Tl$_{3}$SbS$_{3}$ in R3m, #160 by r²SCAN+rVV10 → mean atomic volume 27.6 Å3/atom
MoCrCoP$_{3}$ in P6$_{3}$mc, #186 by r2SCAN → crystallographic density D$_{x}$ 6.48 g cm⁻³, cohesive energy 4.52 eV atom⁻¹, density of states at the Fermi energy 0.318 per eV per atom
HfTa10O25 in P-4m2 by r2SCAN (remark: the magnetic order is undecided) → max. atomic moment 0.29 Bohr magnetons, saturation magnetization 0.07 T, spin polarization ratio at the Fermi energy (absolute value) 54 %, energy of the lowest non-ferromagnetic order relative to the ferromagnetic state 0.0 meV per magnetic atom
ordered Rb$_{0.5}$K$_{0.5}$Br$_{3}$ in P2/m, #10, gap: HSE06, wavelength: 589, thickness: 500 by an independent-particle absorption spectrum with spin-orbit coupling (r²SCAN, with HSE06's shift) → calculated energy of the absorption threshold above the fundamental gap, including spin–orbit interaction 0.20 eV, refractive index at 589 nm including spin-orbit coupling 2.11, Δn (589 nm, with SOC) 0.736
Y3MgN in Pm-3m by r2SCAN → line resistivity at 8 nm linewidth and 300 K (square cross-section, r2SCAN) 199.2 uOhm cm
NaZnNb3O9 in Cc by PBE0 → net magnetization 0.00 μB per atom
Rb2Po2O5 in Imm2 by r2SCAN → calculated E$_{gap}$ 0.48 eV
BiPSeS$_{3}$ in P-1, #2 by r²SCAN+D4 → energy of exfoliation 12.9 meV/Å²